formula, symmetry, system, theory, remark, result
cubic niobium(IV) sulfide, Pa-3, -, rMS-RPBEl, doubtful: it includes the strain energy of another functional's geometry, ΔE (vs. R3m phase) 454.7 meV atom⁻¹
C14H4F6N4, P-1, -, r²SCAN+D3(BJ), -, formation energy -0.5 eV/atom
orthorhombic Co2NiRuAl4 intermetallic, Pmm2, -, OFR2, -, computed band gap E_g 0.0 eV
tetragonal oxygen, P4_2/mnm, -, PBEsol+D3, -, net spin moment 1.0 μ_B/atom
zinc-blende SiGe, -, "ε = -3.6% along [001], all other strain components zero", PBEsol, -, strain-induced change in total energy 12.17 meV atom⁻¹; uniaxial stress σ (positive in tension) -5.115 GPa
tetragonal FeCo8 intermetallic, I4/mmm, +0.8% [100] uniaxial strain, PET-OMat-S (machine-learned potential), -, strain-induced change in total energy 0.482 meV atom⁻¹; uniaxial stress σ (positive in tension) 1.731 GPa
monoclinic B6P5As, Cm, +3.38% [001]/[010] shear strain, PBEsol, -, electron effective mass 0.32 m0
orthorhombic BaSrRu2O6 (barium strontium ruthenium oxide), Imm2, -, r2SCAN, -, density ρ 6.890 g/cm^3; average nearest-neighbor distance ⟨d_NN⟩ 2.118 angstrom; a 5.619 angstrom; b 7.933 angstrom; unit cell dimension c 5.657 angstrom; average distance from the Ru site to its 6 nearest neighbors 2.001 angstrom
orthorhombic Li2CdSiSe4, Pmn2_1, -, PBEsol, -, volume per atom 24 Å³/atom
tetragonal CuCo2Al3 intermetallic, I4/mmm, -, HSE06, without LO-TO splitting, ω_max(Γ) 385 1/cm
rhombohedral RbPrSe2 (rubidium praseodymium selenide), R-3m, (10-10)-plane biaxial strain: +0.8%, PBEsol+SOC, -, net spin moment 0.5 μ_B/atom
orthorhombic Ni3AuCu2Sn2 intermetallic, Amm2, -, r2SCAN, -, volume per atom 14 Å³/atom
trigonal CoAu3Sn4 intermetallic, P-3m1, -, MACE-MPA-0 (machine-learned potential), -, isotropic shear modulus μ (Hill approximation) 23.91 GPa; isotropic Young's modulus in the Voigt–Reuss–Hill (VRH) scheme 65.32 GPa; second-order elastic constant C11 109.5 GPa; second-order elastic constant C12 70.99 GPa; second-order elastic constant C13 61.35 GPa; second-order elastic constant C33 123.1 GPa
trigonal BeCdHgSe3 (beryllium cadmium mercury selenide), P3m1, at the lattice parameters of BeCdHgS3, r2SCAN, -, average nearest-neighbor distance ⟨d_NN⟩ 2.332 angstrom; mean radius of the first coordination shell around the selenium site 2.397 angstrom
Ba2Pd3SiZn4, C222, -, PBEsol, -, volume per atom 20 Å³/atom
C6H14Cl4CoAs2, P21/c, -, r²SCAN+rVV10, -, volume per atom 12 Å³/atom